Ru₂Rh (P6̄m2, no. 187); DFT (r2SCAN) (remark: without LO-TO splitting); highest zone-center phonon frequency 264 cm-1